1. aqueous-phase reaction of H2O with Ge(GeH$_{3}$)(OH)F-GeH$_{3}$ (Ge cluster model) that breaks the Ge-Ge bond, neat H₂O, 3 added explicit H₂O, direct route other than the lowest-lying one located, no intermediate adduct: r²SCAN-D4/SMD//B3LYP-D4 (remark: this method missed its lab check; ωB97M-V's barriers for Ge and SiGe are far above those from measured etch rates) overall free-energy barrier ΔG‡ (25 °C, largest climb from the reactants or any earlier minimum) 134.7 kJ mol⁻¹
2. Si-N bond breaking by H2O (NH$_{3}$-assisted, aqueous, Si3N4 cluster model Si(NHSiH$_{3}$)$_{2}$(NH$_{2}$)-NH$_{2}$), associative pathway, 3 additional explicit waters, etchant concentration 1 mol/L: ωB97M-V/C-PCM//B3LYP-D4 (remark: this method missed its lab check; ωB97M-V's Si-N barriers are far below those from measured etch rates) overall free-energy barrier ΔG‡ (25 °C, largest climb from the reactants or any earlier minimum) 79.5 kJ mol⁻¹, log10 of the per-bond transition state theory rate in s⁻¹ at 25 °C in 1 M etchant -1.1
3. the aqueous cleavage of the Si-N bond of Si(NH2)2(OH)-N(SiH3)2 (a cluster model of silicon nitride) by HF with H3PO4, 3 further explicit waters, etchant at 1 mol/L, its parts already together, associative path: PBE0-D3(BJ)/SMD//B3LYP-D4 (remark: this method missed its lab check; probably overstates the barrier, as another protonated group would leave first; ωB97M-V's Si-N barriers are far below those from measured etch rates) overall free-energy barrier ΔG‡ (25 °C, largest climb from the reactants or any earlier minimum) 47.9 kJ mol⁻¹, decadic logarithm of the Eyring–Polanyi rate per bond in s⁻¹ at 25 °C with the pre-formed etchant complex at 1 mol dm⁻³ 4.4
4. reaction of HCl with Sc(OH)$_{2}$(H$_{2}$O)–OSc(OH)$_{2}$(H$_{2}$O) (model compound for Sc$_{2}$O$_{3}$) that cleaves the Sc–O linkage in aqueous solution, 3 additional explicit water molecules, 1 M preassociated etchant, incoming ligand binds to the metal first: r²SCAN-D4/SMD//B3LYP-D4 (remark: this method missed its lab check; the metal has fewer neighbors than in many solids, so may react far more easily than its film; the metal may hold too few waters; ωB97M-V's barriers on metals are below measured ones; forms with a further bridge, which can be much lower, were left out) overall free-energy barrier ΔG‡ (25 °C, largest climb from the reactants or any earlier minimum) 39.6 kJ mol⁻¹, decadic logarithm of the Eyring–Polanyi rate per bond in s⁻¹ at 25 °C with the pre-formed etchant complex at 1 mol dm⁻³ 5.9
5. Ge–O bond cleavage in Ge(OH)F$_{2}$-OSiH$_{3}$ (a cluster model of SiGe oxide) by HF and H$_{3}$O⁺ in aqueous solution, 3 additional explicit water molecules, 1 M preassociated etchant, associative pathway: PBE0-D3(BJ)/SMD//B3LYP-D4 (remark: this method missed its lab check) overall free-energy barrier ΔG‡ (25 °C, largest climb from the reactants or any earlier minimum) 38.7 kJ mol⁻¹, decadic logarithm of the Eyring–Polanyi rate per bond in s⁻¹ at 25 °C with the pre-formed etchant complex at 1 mol dm⁻³ 6.0
6. Ta–O bond cleavage in TaO(OH)$_{2}$-OTaO(OH)$_{2}$ (Ta$_{2}$O$_{5}$ cluster model) by acetic acid in aqueous solution, with 3 more explicit water molecules and 1 mol dm⁻³ etchant, entering group attaches to the metal first, not the most favourable route found: PBE0-D3(BJ)/SMD//B3LYP-D4 (remark: this method missed its lab check; the metal has fewer neighbors than in many solids, so may react far more easily than its film; the metal may hold too few waters; ωB97M-V's barriers on metals are below measured ones; forms with a further bridge, which can be much lower, were left out) overall free-energy barrier ΔG‡ (25 °C, largest climb from the reactants or any earlier minimum) 47.7 kJ mol⁻¹
7. Si(SiH$_{3}$)$_{2}$F-H + OH⁻ + N(CH$_{3}$)$_{4}$⁺ (aq), Si-H bond cleavage (Si cluster), associative mechanism, not the lowest pathway located, 3 additional explicit waters, preformed etchant complex at 1 mol/L: LC-ωPBE-D3(BJ)/SMD//B3LYP-D4 (remark: this method missed its lab check; rough, as a constrained structure stands in for a saddle) overall free-energy barrier ΔG‡ (25 °C, largest climb from the reactants or any earlier minimum) 57.1 kJ mol⁻¹
8. aqueous cleavage of the Si-N bond of SiF$_{3}$-N(SiH$_{3}$)$_{2}$ (a cluster model of silicon nitride) by H$_{2}$O$_{2}$ with its O-O bond intact, associative alternative to the lowest reaction path identified, at 1 M etchant with 3 more explicit waters: ωB97M-V/C-PCM//B3LYP-D4 (remark: this method missed its lab check; ωB97M-V's Si-N barriers are far below those from measured etch rates) overall free-energy barrier ΔG‡ (25 °C, largest climb from the reactants or any earlier minimum) 65.8 kJ mol⁻¹
9. Si-N bond-breaking step in wet etching of SiCN (modeled by the SiF$_{3}$-N(CH$_{3}$)$_{2}$ cluster) by liquid water, pure water, 3 explicit water molecules added, associative alternative to the lowest pathway identified: ωB97M-V/C-PCM//B3LYP-D4 (remark: this method missed its lab check; a structure keeps a stray imaginary mode; ωB97M-V's Si-N barriers are far below those from measured etch rates) overall free-energy barrier ΔG‡ (25 °C, largest climb from the reactants or any earlier minimum) 58.2 kJ mol⁻¹
10. NH$_{3}$-assisted hydrolysis of the Ge–Ge bond in the germanium cluster model GeH(GeH$_{3}$)$_{2}$-GeH$_{3}$ in aqueous solution, 3 extra explicit H2O, [etchant] = 1 M, direct route, no adduct: r²SCAN-D4/SMD//B3LYP-D4 (remark: this method missed its lab check; ωB97M-V's barriers for Ge and SiGe are far above those from measured etch rates) overall free-energy barrier ΔG‡ (25 °C, largest climb from the reactants or any earlier minimum) 128.4 kJ mol⁻¹, log10 of the per-bond transition state theory rate in s⁻¹ at 25 °C in 1 M etchant -9.7
11. hydrolytic Si–Cl bond cleavage by aqueous acid (H$_{3}$O⁺) in the Si(SiH$_{3}$)$_{3}$–Cl cluster model of halogen-etched Si, microsolvated with 1 extra H2O, 1 mol·L⁻¹ etchant, adduct-free direct route: ωB97M-V/C-PCM//B3LYP-D4 (remark: this method missed its lab check; rough, as its top isn't a saddle; with so few waters the barrier may be far off) overall free-energy barrier ΔG‡ (25 °C, largest climb from the reactants or any earlier minimum) 120.3 kJ mol⁻¹, log10 of the per-bond transition state theory rate in s⁻¹ at 25 °C in 1 M etchant -8.3
12. the aqueous oxidation of the Si-Si bond of SiH(SiH3)(OH)-SiH3 (a cluster model of silicon) by H2O2 with HCl, 3 further explicit waters, etchant at 1 mol/L, its parts already together, multistep oxidation: PBE0-D3(BJ)/SMD//B3LYP-D4 (remark: this method missed its lab check) overall free-energy barrier ΔG‡ (25 °C, largest climb from the reactants or any earlier minimum) 97.3 kJ mol⁻¹, decadic logarithm of the Eyring–Polanyi rate per bond in s⁻¹ at 25 °C with the pre-formed etchant complex at 1 mol dm⁻³ -4.2
13. Si-Ge bond-breaking step in wet etching of SiGe (modeled by the Si(GeH$_{3}$)(SiH$_{3}$)(OH)-GeH$_{3}$ cluster) by liquid water, in neat water with 3 additional explicit waters, direct route without adduct formation: PBE0-D3(BJ)/SMD//B3LYP-D4 (remark: this method missed its lab check; ωB97M-V's barriers for Ge and SiGe are far above those from measured etch rates) overall free-energy barrier ΔG‡ (25 °C, largest climb from the reactants or any earlier minimum) 83.7 kJ mol⁻¹, log10 of the reaction rate per bond in 1/s from the Eyring equation for pure water at 25 °C -1.9
14. Ti–O bond cleavage in Ti(OH)F$_{2}$-OTi(OH)$_{3}$ (a cluster model of TiO$_{2}$) by HF together with H$_{3}$O⁺ in aqueous solution, with 3 extra explicit solvent waters and 1 molar etchant (already assembled), an alternative to the lowest-lying pathway found, new ligand first attaches to the metal center: r²SCAN-D4/SMD//B3LYP-D4 (remark: this method missed its lab check; the metal has fewer neighbors than in many solids, so may react far more easily than its film; the metal may hold too few waters; ωB97M-V's barriers on metals are below measured ones; forms with a further bridge, which can be much lower, were left out) overall free-energy barrier ΔG‡ (25 °C, largest climb from the reactants or any earlier minimum) 68.9 kJ mol⁻¹
15. reaction of H$_{3}$PO$_{4}$ with MoO$_{2}$(OH)–OMoO$_{2}$OH (model compound for MoO$_{3}$) that cleaves the Mo–O linkage in aqueous solution, 1 M etchant, no further explicit water, pathway beginning with the metal binding the incoming group: ωB97M-V/C-PCM//B3LYP-D4 (remark: this method missed its lab check; the metal has fewer neighbors than in many solids, so may react far more easily than its film; the metal may hold too few waters; ωB97M-V's barriers on metals are below measured ones; forms with a further bridge, which can be much lower, were left out) overall free-energy barrier ΔG‡ (25 °C, largest climb from the reactants or any earlier minimum) 44.2 kJ mol⁻¹, log10 of the per-bond transition state theory rate in s⁻¹ at 25 °C in 1 M etchant 5.1
16. HO$_{2}$⁻ attack on the Ti-N bond of TiF$_{3}$-NHTi(OH)$_{3}$ in water, with the O-O bond of HO$_{2}$⁻ kept intact (cluster model of an oxidised Ti nitride surface), 1 M etchant, 3 more waters treated explicitly, bond from the metal to the incoming group forms first: r²SCAN-D4/SMD//B3LYP-D4 (remark: this method missed its lab check; the metal has fewer neighbors than in many solids, so may react far more easily than its film; the metal may hold too few waters; ωB97M-V's barriers on metals are below measured ones; forms with a further bridge, which can be much lower, were left out) overall free-energy barrier ΔG‡ (25 °C, largest climb from the reactants or any earlier minimum) 28.9 kJ mol⁻¹, log10 of the per-bond transition state theory rate in s⁻¹ at 25 °C in 1 M etchant 7.7
17. breaking of the Si-N bond of SiF$_{2}$-NH in the cyclic cluster SiF$_{2}$NH(SiH$_{2}$NH)$_{3}$ (Si3N4 model) by the F⁻ anion in aqueous medium, associative alternative to the lowest reaction path identified, at 1 M etchant with 3 more explicit waters: PBE0-D3(BJ)/SMD//B3LYP-D4 (remark: this method missed its lab check; ωB97M-V's Si-N barriers are far below those from measured etch rates) overall free-energy barrier ΔG‡ (25 °C, largest climb from the reactants or any earlier minimum) 68.8 kJ mol⁻¹
18. the aqueous cleavage of the Si-O bond of Si(CH3)F2-OSiH3 (a cluster model of a low-k organosilicate) by H3PO4, 3 further explicit waters, etchant at 1 mol/L, an alternative to the lowest path found, associative path: PBE0-D3(BJ)/SMD//B3LYP-D4 (remark: this method missed its lab check) overall free-energy barrier ΔG‡ (25 °C, largest climb from the reactants or any earlier minimum) 64.9 kJ mol⁻¹
19. Si-O bond-breaking step in wet etching of SiO$_{2}$ (modeled by the Si(OSiH$_{3}$)F$_{2}$-OSiH$_{3}$ cluster) by liquid water, microsolvated by 4 additional waters, in pure water, associative channel: r²SCAN-D4/SMD//B3LYP-D4 (remark: this method missed its lab check) overall free-energy barrier ΔG‡ (25 °C, largest climb from the reactants or any earlier minimum) 42.5 kJ mol⁻¹, log10 of the reaction rate per bond in 1/s from the Eyring equation for pure water at 25 °C 5.3
20. Si-O bond breaking by HF$_{2}$⁻(aq) in SiO$_{2}$ modeled as a Si(OH)$_{2}$F-OSiH$_{3}$ cluster, no further explicit waters, etchant at 1 mol/L, associative path: LC-ωPBE-D3(BJ)/SMD//B3LYP-D4 (remark: this method missed its lab check; with so few waters the barrier may be far off) overall free-energy barrier ΔG‡ (25 °C, largest climb from the reactants or any earlier minimum) 38.7 kJ mol⁻¹, log10 of the per-bond transition state theory rate in s⁻¹ at 25 °C in 1 M etchant 6.0
21. the aqueous cleavage of the Si-C bond of Si(OH)3-CH3 (a cluster model of a low-k organosilicate) by HF, 4 further explicit waters, etchant at 1 mol/L, a second alternative to the lowest path found, dissociative path: ωB97M-V/C-PCM//B3LYP-D4 (remark: this method missed its lab check; rough, as a constrained structure stands in for a saddle) overall free-energy barrier ΔG‡ (25 °C, largest climb from the reactants or any earlier minimum) 187.9 kJ mol⁻¹
22. Si nitride Si-N bond cleavage by HF$_{2}$⁻ (SiF$_{3}$-NHSiH$_{3}$ cluster, aqueous phase), explicit solvation +1 H₂O, etchant 1 mol·L⁻¹, associative alternative to the lowest path located: DLPNO-CCSD(T)/CBS//B3LYP-D4 plus ωB97M-V/SMD solvation (remark: this method missed its lab check; rough, as a constrained structure stands in for a saddle; the vibrations don't confirm a saddle; with so few waters the barrier may be far off; ωB97M-V's Si-N barriers are far below those from measured etch rates) overall free-energy barrier ΔG‡ (25 °C, largest climb from the reactants or any earlier minimum) 37.0 kJ mol⁻¹
23. aqueous cleavage of the Si-O bond of SiF-O at a corner of the prism Si6O9, on the edge between its two triangles, whose other corners bear H (a cluster model of SiO2) by F⁻, associative alternative to the lowest reaction path identified, at 1 M etchant with 3 more explicit waters: PBE0-D3(BJ)/SMD//B3LYP-D4 (remark: this method missed its lab check) overall free-energy barrier ΔG‡ (25 °C, largest climb from the reactants or any earlier minimum) 61.8 kJ mol⁻¹
24. H$_{3}$PO$_{4}$-assisted hydrolysis of the Si–O bond in SiF$_{3}$-OZr(OH)$_{3}$ (zirconium silicate cluster model) in aqueous solution, associative pathway, 3 additional explicit waters, etchant concentration 1 mol/L: LC-ωPBE-D3(BJ)/SMD//B3LYP-D4 (remark: this method missed its lab check; the metal has fewer neighbors than in many solids, so may react far more easily than its film; the metal may hold too few waters; forms with a further bridge, which can be much lower, were left out) effective activation Gibbs energy at 25 °C (maximum rise above the lowest preceding minimum, reactants and off-path minima included) 49.5 kJ mol⁻¹, log10 of the per-bond transition state theory rate in s⁻¹ at 25 °C in 1 M etchant 4.1
25. In-Sb bond-breaking step in wet etching of InSb (modeled by the In(OH)$_{2}$(H$_{2}$O)-SbH$_{2}$ cluster) by liquid water, neat H₂O, hydrolytic route, 3 added explicit H₂O: ωB97M-V/SMD//B3LYP-D4 (remark: this method missed its lab check; B3LYP-D4 and ωB97M-V disagree, so the saddle may be misplaced; the metal has fewer neighbors than in many solids, so may react far more easily than its film; the metal may hold too few waters; ωB97M-V's barriers on metals are below measured ones) overall free-energy barrier ΔG‡ (25 °C, largest climb from the reactants or any earlier minimum) 117.8 kJ mol⁻¹, log10 of the reaction rate per bond in 1/s from the Eyring equation for pure water at 25 °C -7.8
26. aqueous cleavage of the Hf-O bond of Hf(OH)3-OY(OH)2(H2O) (a cluster model of doped or mixed HfO2) by water, neat H₂O, hydrolytic route, 3 added explicit H₂O: ωB97M-V/SMD//B3LYP-D4 (remark: this method missed its lab check; the metal has fewer neighbors than in many solids, so may react far more easily than its film; the metal may hold too few waters; ωB97M-V's barriers on metals are below measured ones; forms with a further bridge, which can be much lower, were left out) overall free-energy barrier ΔG‡ (25 °C, largest climb from the reactants or any earlier minimum) 42.1 kJ mol⁻¹, log10 of the reaction rate per bond in 1/s from the Eyring equation for pure water at 25 °C 5.4
27. the aqueous cleavage of the Ta-O bond of TaO(OH)2-OTaO(OH)2 (a cluster model of Ta2O5) by HF2⁻, 6 further explicit waters, etchant at 1 mol/L, a path on which the metal first binds the new group: PBE0-D3(BJ)/SMD//B3LYP-D4 (remark: this method missed its lab check; rough, as its top isn't a saddle; the metal has fewer neighbors than in many solids, so may react far more easily than its film; the metal may hold too few waters; ωB97M-V's barriers on metals are below measured ones; forms with a further bridge, which can be much lower, were left out) overall free-energy barrier ΔG‡ (25 °C, largest climb from the reactants or any earlier minimum) 56.6 kJ mol⁻¹, log10 of the per-bond transition state theory rate in s⁻¹ at 25 °C in 1 M etchant 2.9
28. aqueous-phase Si–H bond breaking induced by F⁻ in the Si(SiH$_{3}$)$_{3}$–H cluster representing Si, with 6 extra explicit water molecules and 1 M etchant, via a direct route with no adduct, other than the lowest route identified: ωB97M-V/C-PCM//B3LYP-D4 (remark: this method missed its lab check) overall free-energy barrier ΔG‡ (25 °C, largest climb from the reactants or any earlier minimum) 130.3 kJ mol⁻¹
29. H$_{3}$O⁺-assisted hydrolysis of SiF$_{3}$–N(CH$_{3}$)SiH$_{3}$ (a cluster mimicking SiCN) at the Si–N bond in water, associative alternative to the lowest reaction path identified, at 1 M etchant with 3 more explicit waters: LC-ωPBE-D3(BJ)/SMD//B3LYP-D4 (remark: this method missed its lab check; rough, as a constrained structure stands in for a saddle; ωB97M-V's Si-N barriers are far below those from measured etch rates) overall free-energy barrier ΔG‡ (25 °C, largest climb from the reactants or any earlier minimum) 60.5 kJ mol⁻¹
30. Si-O bond-breaking step in the wet etch of Si(CH$_{3}$)(OH)$_{2}$-OSi(OH)$_{3}$ (cluster model of an organosilicate low-k dielectric) by aqueous HF$_{2}$⁻ with NH$_{4}$⁺, associative mechanism, not the lowest pathway located, 3 additional explicit waters, preformed etchant complex at 1 mol/L: ωB97M-V/C-PCM//B3LYP-D4 (remark: this method missed its lab check) overall free-energy barrier ΔG‡ (25 °C, largest climb from the reactants or any earlier minimum) 64.1 kJ mol⁻¹
31. aqueous cleavage of the Ge-H bond of Ge(GeH3)3-H (a cluster model of germanium) by acid hydrolysis with H3O⁺, 3 extra explicit H2O, [etchant] = 1 M, direct route, no adduct: ωB97M-V/C-PCM//B3LYP-D4 (remark: this method missed its lab check; ωB97M-V's barriers for Ge and SiGe are far above those from measured etch rates) overall free-energy barrier ΔG‡ (25 °C, largest climb from the reactants or any earlier minimum) 156.3 kJ mol⁻¹, log10 of the per-bond transition state theory rate in s⁻¹ at 25 °C in 1 M etchant -14.6
32. Ga–As bond oxidation in GaCl$_{2}$(H$_{2}$O)-AsH$_{2}$ (GaAs cluster model) by aqueous Br$_{2}$, with 3 extra water molecules treated explicitly, 1 mol L⁻¹ etchant, oxidation via a multistep mechanism: r²SCAN-D4/SMD//B3LYP-D4 (remark: this method missed its lab check; the metal has fewer neighbors than in many solids, so may react far more easily than its film; the metal may hold too few waters; ωB97M-V's barriers on metals are below measured ones) overall free-energy barrier ΔG‡ (25 °C, largest climb from the reactants or any earlier minimum) 11.0 kJ mol⁻¹, log10 of the per-bond transition state theory rate in s⁻¹ at 25 °C in 1 M etchant 10.9